aqueous reaction with reactants H2O and Ge(SiH3)4 and products Ge(OH)(SiH3)3 and SiH4, undissociated molecules at 1 mol/L in pure water, no explicit solvent
functional: r²SCAN-D4/SMD//B3LYP-D4
remark: checked against only a few measurements
ΔrG(25 °C): 20.3 kJ mol⁻¹

β-Mo2N(001) surface reaction MoO(NH)Cl4(ad) + H(ad) → MoO(NH)Cl3(ad) + HCl(ad) (Mo/N termination)
functional: optB88-vdW//rev-vdW-DF2
remark: this method puts whole depositions too far uphill
ΔE of reaction with adsorbates at infinite separation: -0.48 eV

dissociation of adsorbed PF3 into adsorbed PF2 and F on the Ni/Si-terminated NiSi(111) surface
functional: r²SCAN+rVV10//rev-vdW-DF2
remark: not checked against measurements
ΔE of reaction with adsorbates at infinite separation: -1.18 eV

wurtzite AlN (P63mc), vacancy on Al's site, charge -3
functional: r²SCAN
remark: a lower structure may have been missed; this charge state may not be the stable one
nitrogen–vacancy separation for the 3 closest nitrogen atoms: 2.08 angstrom
vacancy–N distance (4th nearest N atom): 2.35 angstrom

Si(001) 2×1 surface, H-terminated away from the reaction site, with one C atom in the nearest top-layer site of the same kind not bonded to the reaction site, reaction Si2H6(g) → SiH3* + SiH3* (dissociative adsorption) at the two atoms of one dimer (bare Si and bare Si), 2.36 nm² cell
functional: transition-state theory on rev-vdW-DF2//r²SCAN+rVV10
remark: r2SCAN+rVV10 missed its lab check on barriers
log10 of the number of barrier crossings per second per free site from the gas at 1 Torr, 400 °C: 0.9
log10 of the number of barrier crossings per second per free site from the gas at 1 Torr, 600 °C: 1.1
log10 of the number of barrier crossings per second per free site from the gas at 1 Torr, 800 °C: 1.3
log10 of the number of barrier crossings per second per free site from the gas at 1 Torr, 1000 °C: 1.4
log10 of the rate coefficient in s⁻¹ for crossing the barrier out of the adsorbed state at 400 °C: 9.3
log10 of the rate coefficient in s⁻¹ for crossing the barrier out of the adsorbed state at 600 °C: 10.0

hydroxylated α-cristobalite SiO2(101) with 4.9 single silanols per nm², etch step (*CH2)(*O)2SiF + HCl(g) → (*O)2SiClF + *CH3 (HCl breaking the Si-C back bond; CH2 in place of one of the site's O neighbours), 1.63 nm² cell
functional: r²SCAN+rVV10
remark: this method missed its lab check on barriers
Ea from the adsorbed state: 2.33 eV
TS energy relative to separated reactants: 1.85 eV
reverse activation barrier, Ea,rev: 1.67 eV

a free-standing (100) film of 6 cation layers cut from polar orthorhombic (Pca21) HfO2, polar axis c, with 2 H2O taken up on each face per 25 Å² cell
functional: LDA on r²SCAN+rVV10 geometries
remark: the same calculation in r2SCAN+rVV10 missed its lab check
specific surface energy (mean of both faces, relative to the crystal and free H2O at 0 K): -0.48 J/m^2
ΔE_ads per H2O vs. the bare slab (exothermic if negative): -1.888 eV

reaction RhCp(CO)2* → Rh(cyclo[CCHCHCHCH])(CO)2* + H* on Rh(111) precovered with 5.7 CO per nm², 1.57 nm² cell
functional: rev-vdW-DF2
remark: this method missed its lab check on clean surfaces' barriers; the barrier may be too high, as the path starts above the reactants' lowest state
activation barrier relative to the adsorbed reactant: 0.80 eV
transition-state energy relative to the separately adsorbed products: 1.27 eV
Ea,app (from the gas-phase reactant): -2.59 eV

Al(CH3)3* + RuCl2(CO)3* → Al(CH3)3Cl* + RuCl(CO)3* on Ru(0001)
functional: rev-vdW-DF2
remark: this method puts whole depositions too far uphill; a bond is so stretched that an adsorbate may be little more than its pieces
ΔE of reaction with adsorbates at infinite separation: -1.16 eV

gas-phase reaction Sc(OMe)3 → ScH(OMe)2 + HCHO
functional: CCSD(T)//PBE0-D3(BJ)
remark: not checked against measurements; the saddle lies below the separated products
ΔH‡_298K for a single step: 180.7 kJ mol⁻¹

(Gd, Nb):ZrO2, antipolar orthorhombic Pbca, Gd/(all cations) = 12.5%, Nb/(all cations) = 12.5%, stress-free, one quasi-random Zr24Gd4Nb4O64 cell
functional: r²SCAN+rVV10
cell volume per cation: 34.07 Å3

otherwise clean Si(001)-2×1 with in-plane strain ε∥ = +3.0%, reaction PH2* → PH* + H* (decomposition of an adsorbed fragment; the group's H moves to a surface Si atom that is two bonds from its site, and its P atom bonds to a surface Si atom that is two bonds from its site) at the two atoms of one dimer (Si-PH2 and Si-H), 2.51 nm² cell
functional: transition-state theory on RPBE//r²SCAN+rVV10
remark: r2SCAN+rVV10 missed its lab check on barriers; a bare dimer is flat rather than buckled in some state; a spin crossing wasn't calculated; its electronic state is in doubt; on this stretched face a flat dimer may be lower
decadic logarithm of the kinetic constant in 1/s from the starting configuration of the reaction path at 400 °C: 7.0
decadic logarithm of the kinetic constant in 1/s from the starting configuration of the reaction path at 600 °C: 8.2
decadic logarithm of the kinetic constant in 1/s from the starting configuration of the reaction path at 800 °C: 9.0
decadic logarithm of the kinetic constant in 1/s from the starting configuration of the reaction path at 1000 °C: 9.5

gas-phase reaction WOCl4 → WOCl3 + Cl
functional: CCSD(T)//PBE0-D3(BJ)
reaction enthalpy for bond cleavage at 298 K: 275.6 kJ mol⁻¹

TiO2:Sn (rutile, 7 Sn_Ti in 8 f.u.), one quasi-random cell, stress-free, space group Immm, the ideal rutile cell's axes a ≤ b
functional: PBEsol on r²SCAN+rVV10 geometries
remark: not checked against measurements
mean Born effective charge Z*aa of Sn: 4.22 e
mean Sn BEC along b: 4.22 e
mean cc component of the Born effective charge tensor of Sn: 4.66 e
mean Born effective charge Z*aa of Ti: 5.56 e
mean Ti BEC along b: 5.56 e
mean cc component of the Born effective charge tensor of Ti: 6.53 e

amorphous In-Ga-Zn oxide (In:Ga:Zn = 2:1:2), O atom (bonded to 1 In and 2 Ga; 3.03 Å from the defect) at interstitial H (charge -1; as H on metal; nearest metals Ga at 1.6 Å, Ga at 2.1 Å, Zn at 2.9 Å, Ga at 3.2 Å and Ga at 3.2 Å)
functional: r²SCAN
remark: such values missed their lab check; a learned potential made the glass; usually not the lowest form at this charge; the sign means little, as η is near 1
NQCC C_Q for ¹⁷O: 4.85 MHz
EFG tensor asymmetry: 0.90

bare NiAl(110) surface, reaction [C6H6N]* + HfCl4 → Cl* + [C6H6N]HfCl3 at a full inhibitor layer of aniline (bound by aniline → C6H6N* + ½ H2; 4.3 per nm²), 0.92 nm² cell, gas at 10 Pa
functional: transition-state theory on optB88-vdW//r²SCAN+rVV10
remark: not checked against measurements; a lower path may exist; from a constrained structure, not a true saddle; with estimated vibrations
base-10 logarithm of the per-site net rate in s⁻¹ at 150 °C, assuming no competing reactions: -19.6
base-10 logarithm of the per-site net rate in s⁻¹ at 250 °C, assuming no competing reactions: -15.9
base-10 logarithm of the per-site net rate in s⁻¹ at 350 °C, assuming no competing reactions: -13.3

polar orthorhombic (Pca21) Hf0.5Zr0.5O2 with Y on 6.25% of the cation sites and compensating vacancies on 1.56% of the O sites, (111) film at +2% biaxial strain, one quasi-random Hf15Zr15Y2O63 cell, uniform polarization reversal with oxygen crossing the cation planes, through Pbcm
functional: HSE06 on r²SCAN+rVV10 geometries
calculated Eg (at the transition state): 4.95 eV

N vacancy near the interface of Si3N4 on the polar faces of GaN, 1.2 Å into the amorphous Si3N4 from interface 1, the Ga face, (0001), of GaN against Si3N4, at a site bonded to 1 Ga + 2 Si
functional: HISS
remark: one site in one model; a metastable level in HSE06; the same calculation in HSE06 missed its lab check
Et − Ev (+3/+2), GaN: 1.60 eV

pseudomorphic Ta on bare θ-TaN(0001), ending in Ta
functional: GGA-PBEsol
remark: the same calculation in r2SCAN+rVV10 missed its lab check on wetting
ΔE per atom for adding monolayer 1 from unstrained bulk metal (< 0 for wetting): -0.16 eV
formation energy per atom of monolayer 2 relative to the unstrained bulk metal: 0.09 eV
formation energy per atom of monolayer 3 relative to the unstrained bulk metal: 0.11 eV
energy per unit area to cover the bare substrate with one monolayer taken from the bulk metal: -0.34 J/m^2
average energy per atom to desorb the whole first monolayer as free atoms: 9.09 eV

bond scission of adsorbed MoO(C2H5)F3 that gives MoO(C2H4)F3* and H* on molybdenum (110)
functional: harmonic transition-state theory on optB88-vdW//rev-vdW-DF2
remark: the same calculation in rev-vdW-DF2 missed its lab check on barriers
log10 k_fwd (s⁻¹) at 200 °C: 5.8
log10 k_fwd (s⁻¹) at 300 °C: 7.0
log10 k_fwd (s⁻¹) at 400 °C: 7.9
log₁₀(k_−1/s⁻¹), reverse step, per site with θ = 1 for each reacting adsorbate, T = 300 °C: 1.3

oxidative attack of H2O2 on the Si–Si bond of Si(OH)3–SiH3 (a cluster representing silicon) in water, 6 further explicit waters, etchant at 1 mol/L, multistep oxidation
functional: r²SCAN-D4/SMD//B3LYP-D4
remark: this method missed its lab check
relative Gibbs energy of the pre-reactive complex (25 °C, separated reactants as zero): 8.1 kJ mol⁻¹
G_rel of the intermediate (adduct, 25 °C, separated reactants as reference): 51.4 kJ mol⁻¹
TS2 free energy at 25 °C referenced to infinitely separated reactants (Si-O bond making, Si-Si and O-O bond breaking, 2 H transfers): 47.5 kJ mol⁻¹
Gibbs free energy of the product complex relative to the separated reactants at 25 °C: -534.1 kJ mol⁻¹

MoP (molybdenum phosphide) (No. 187), freestanding 3.08-nm-thick (10-10)-oriented thin film, 22 atomic layers, unlike faces with the top one P-terminated, 300 K, current along [0001], by projection on atomic spheres
functional: r²SCAN
relative contribution of atomic layer 13 from the top (phosphorus) to the ballistic conductance: 0.7 %
relative contribution of atomic layer 14 from the top (molybdenum) to the ballistic conductance: 7.8 %
relative contribution of atomic layer 15 from the top (phosphorus) to the ballistic conductance: 0.8 %
relative contribution of atomic layer 16 from the top (molybdenum) to the ballistic conductance: 7.5 %
relative contribution of atomic layer 17 from the top (phosphorus) to the ballistic conductance: 0.6 %
relative contribution of atomic layer 18 from the top (molybdenum) to the ballistic conductance: 7.8 %

a-In-Ga-O (cation ratio In:Ga = 3:1), O atom (bonded to 4 In; 3.65 Å from the defect) at an O vacancy (charge +2; the missing O was bonded to 3 In and 1 Ga; nearest metals Ga at 1.9 Å, In at 2.3 Å, In at 2.5 Å, In at 2.5 Å and In at 3.4 Å)
functional: HSE06 on r²SCAN geometries
remark: such values missed their lab check; a learned potential made the glass; includes a lasting rearrangement of the glass
NQCC C_Q for ¹⁷O: 1.68 MHz

gaseous [Zr(NEtMe)4]2
functional: PBE0-D3(BJ)
minimum Zr-N distance from the central atom to a ligand: 2.048 angstrom
d_max(Zr-N), center to ligand: 2.476 angstrom
IAO charge on the central Zr: 1.38 e
QTAIM charge on the central Zr: 2.42 e
central atom–central atom distance: 3.719 angstrom

an isolated pair of neutral Ne atoms, lowest electronic state found, spin-unrestricted
functional: scalar-relativistic ωB97M-V
remark: unlike r2SCAN's
Nα − Nβ at R = 0.35 Å: 0.00
Nα − Nβ at R = 0.4 Å: 0.00

Al (aluminum) (No. 225), Pd substituting for Al at an intrinsic stacking fault (ISF) on (111), relative to its site in the bulk
functional: RPBE on rescaled r²SCAN geometries (VASP)
remark: not checked against measurements
site energy at 1.2 Å from the fault center (hexagonal stacking): 0.055 eV
site energy at 3.5 Å from the fault center (cubic stacking): 0.074 eV
site energy at 5.8 Å from the fault center (cubic stacking): -0.047 eV

F-adsorbed RhSi(011) (MnP-type, Si-terminated, axes b < a < c), 1.58 nm² cell
functional: rev-vdW-DF2
remark: the surface itself rearranges; lies above a mixture of thinner and denser layers in rev-vdW-DF2
Φ(θ = 7.6 nm⁻²): 6.70 eV
mean Bader partial charge summed over each adsorbate, at 7.6 adsorbates per square nanometer: -0.84 e

B2H6 on hydroxylated α-Al2O3(0001) with 15.3 bridging OH per nm², coverage 0.73 per nm², intact
functional: ωB97M-V//r²SCAN+rVV10
remark: not checked against measurements
adsorbate binding energy Eb (more negative = stronger binding): -0.42 eV

substitutional N on the O site in amorphous In-Ga-O (In:Ga = 1:2), charge -1, as a nitride ion, with N bonded to Ga at 1.86 Å, Ga at 2.00 Å, In at 2.11 Å, In at 2.24 Å
functional: r²SCAN
remark: a learned potential made the glass
highest harmonic wavenumber of the defect with the host atoms frozen: 678 cm^-1
Bader charge on that N atom: -1.59 e

amorphous 1:1:4 indium-gallium-zinc oxide, O atom (bonded to 2 In and 1 Zn; 3.04 Å from the defect) at an O vacancy holding one H (charge -1; as H on metal; the missing O was bonded to 1 In and 2 Zn; nearest metals Zn at 1.9 Å, Zn at 1.9 Å, In at 2.5 Å, Zn at 3.0 Å and Ga at 3.1 Å)
functional: r²SCAN
remark: such values missed their lab check; a learned potential made the glass; metals trap two of the electrons, and in HSE06 such forms are almost never as stable as charge +1; includes a lasting rearrangement of the glass
NQCC C_Q for ¹⁷O: 5.84 MHz
EFG tensor asymmetry: 0.73

Sc-doped wurtzite GaN with Sc on 41.7% of cation sites, filling adjacent (0001) planes one after another, stress-free, Ga28Sc20N48 cell, uniform polarization reversal through the layered hexagonal structure
functional: GGA-PBEsol
remark: the same calculation in r2SCAN+rVV10 missed its lab check; real films switch at far lower fields
intrinsic coercive field for forward switching, from the steepest slope of the energy path: 19.5 MV/cm
intrinsic coercive field from max. dE/dP along the path, backward switching: 16.2 MV/cm

anatase cell of 8 TiO2 units with 1 Ga and 1 P occupying Ti positions, lowest arrangement found, stress-free, space group P1, the ideal anatase cell's axes a ≤ b
functional: DFT-LDA
remark: not checked against measurements; includes local shifts around the defects
average polar shift of Ti in the a direction: 0.000 angstrom
site-averaged Ti polar displacement δb: 0.005 angstrom
mean Ti polar displacement ⟨uc⟩: 0.004 angstrom
formal-charge ionic polarization: 13.3 μC cm⁻²